RPBE on rescaled PBEsol geometries run on Rh [Fm-3m], kink in the A step (close-packed, with a square microfacet) on the (111) surface, unreconstructed, from the vicinal (659) surface with kinks 9.3 Å apart and terraces 8.8 Å wide (remark: the same calculation in r2SCAN+rVV10 missed its lab check; not converged with the slab's thickness or the k-mesh) finished: kink formation energy E_k = 172 meV, average distance between independent, thermally generated kinks as estimated at 25 °C = 110 nm, average distance between independent, thermally generated kinks as estimated at 200 °C = 9.2 nm, average distance between independent, thermally generated kinks as estimated at 400 °C = 2.8 nm